Computed values

α-cristobalite SiO2(101) with 4.9 single silanols per nm², reaction Y-O-H* + ZrCl4 → Y-O-ZrCl3* + HCl (next cycle's ligand exchange; following O-H* + YCp3 → O-Y(C5H5)2* + CpH and then O-Y(C5H5)2* + H2O → O-Y(C5H5)(OH)* + CpH and then O-Y(C5H5)(OH)* + H2O → O-Y(OH)2* + CpH; the grafted Y is bonded to three O and one OH of the surface), 1.63 nm² cell by HSE06-D3(BJ)//r²SCAN+rVV10 with a ωB97M-V cluster correction (remark: not checked against measurements; a surface group had already gained or lost an atom, unlike in the equation; includes a rearrangement of the surface; the starting fragment isn't quite the equation's) → binding energy of the reactant to the surface (negative if bound) -2.75 eV
anatase TiO2 (I41/amd) with F on 1.56% of the O sites (9.1×10²⁰ cm⁻³), periodic array of neutral dopants, at the undoped r2SCAN lattice, no spin-orbit coupling by r2SCAN (remark: not checked against measurements) → carrier group velocity at the Fermi surface divided by that of the pristine host band, corrected for the array's zone folding 0.97, band-unfolding weight on the Fermi surface 98 %, F-projected weight of the band at EF 0.0 %, percentage contribution of the replaced atom to the undoped band at the Fermi level 0.1 %
a free-standing (111) film of 6 cation layers cut from monoclinic (P21/c) Hf0.5Zr0.5O2, Hf and Zr in alternate planes, bare, doped with 1 La for Hf and 1 interstitial H per 49 Å² cell, dopants in the second cation layer by PBEsol on r²SCAN+rVV10 geometries (remark: not checked against measurements) → energy to dissolve hexagonal La₂O₃ along with H₂O in the host and precipitate monoclinic HfO₂ -0.150 eV per La, doping-induced change in the vacuum level difference (dopant-side surface minus opposite surface) -0.02 eV
amorphous In2O3, O atom (bonded to 3 In; 3.20 Å from the defect) at an O vacancy (charge +2; the missing O was bonded to 3 In; nearest metals In at 2.3 Å, In at 2.4 Å, In at 3.3 Å, In at 3.4 Å and In at 4.0 Å) by HSE06 on r²SCAN geometries (remark: such values missed their lab check; a learned potential made the glass; includes a lasting rearrangement of the glass) → ¹⁷O quadrupolar coupling constant C_Q 5.15 MHz
hafnon (HfSiO₄), pair made of an O-site vacancy and an interstitial H atom, charge -2, C1 symmetry, local vibrational mode: the only one by HSE06 at r²SCAN's lattice → harmonic vibrational frequency (96-site supercell, single k-point) 1769 cm^-1
amorphous indium gallium zinc oxide with an atomic ratio of In:Ga:Zn = 1:2:1, O atom (bonded to 1 Ga and 2 Zn; 3.42 Å from the defect) at interstitial H (charge -1; as a hydroxyl; nearest metals Zn at 2.5 Å, Zn at 2.5 Å, Ga at 2.6 Å, Ga at 2.6 Å and Ga at 2.9 Å) by r2SCAN (remark: such values missed their lab check; a learned potential made the glass; metals trap two of the electrons, and in HSE06 such forms are almost never as stable as charge +1; includes a lasting rearrangement of the glass) → ¹⁷O quadrupolar coupling constant C_Q 4.70 MHz, η (EFG) 0.88
freestanding (111) film of cubic-phase CeO₂ (fluorite, space group Fm-3m) with a thickness of 5 cation layers, NH substituted for O on both faces, 3 per face per 51 Å² cell by one-shot HSE06 on r²SCAN+rVV10 orbitals and geometries (remark: not checked against measurements; sensitive to the arrangement of H; one-shot gaps come out too wide in this compound; the k-mesh can miss a band edge) → EA (bulk band edge, mean of both faces) 1.90 eV
O vacancy with added H near the interface of SiO₂ on Si₀.₇₅Ge₀.₂₅(001) strained to Si, depth in a-SiO₂ = 1.8 Å, relative to interface 1 by HSE06 (remark: one site in one model) → total spin moment in charge state +1 0.00 μB, length of the shortest bond formed by the H atom, with Si, charge state +1 1.559 Å, q_IAO(H), charge state +1 -0.22 e
a-In-Ga-O (cation ratio In:Ga = 3:1), O atom (bonded to 3 In and 1 Ga at 1.82 to 2.44 Å), quenched sample no. 8, free of defects by HSE06 on r²SCAN geometries (remark: such values missed their lab check; a learned potential made the glass) → ¹⁷O quadrupolar coupling constant C_Q 3.06 MHz
amorphous InGaZnO4 with 6.9 OH per nm², band of the O-H stretch of hydrogen-bonded OH bonded to Ga and In (one mode per cell) at the reacting site before the step O-GaMe2* + H2O → O-GaMe(OH)* + CH4 (earlier: GaMe3 binds at O-H and loses Me as CH4), 1.2 nm² cell by r²SCAN+rVV10 (remark: such values missed their lab check in r2SCAN+rVV10; one small patch, and a learned potential made the glass; rough for a hydrogen-bonded group) → band position with Morse anharmonic correction 3136 cm^-1
gaseous LaEt2(NH2), name: amidodiethyllanthanum by CCSD(T)//ωB97X-D3(BJ) (remark: not checked against measurements) → vertical ionisation energy (VIE) 7.54 eV, first adiabatic ionization energy 6.56 eV, adiabatic EA 0.38 eV, vertical electron detachment energy of the anion 0.63 eV
scission by aqueous HF₂⁻ of the Ti–N bond in a TiF₃-NH₂ cluster modeling the oxidized surface of titanium nitride, 1 M etchant, 3 more waters treated explicitly, bond from the metal to the incoming group forms first by ωB97M-V/C-PCM//B3LYP-D4 (remark: this method missed its lab check; another path, with a much lower barrier, may be taken instead; the metal has fewer neighbors than in many solids, so may react far more easily than its film; the metal may hold too few waters; ωB97M-V's barriers on metals are below measured ones) → largest free energy barrier at 25 °C measured from the reactants or any preceding minimum 47.4 kJ/mol, log₁₀(k_TST/s⁻¹) per bond (25 °C, [etchant] = 1 M) 4.5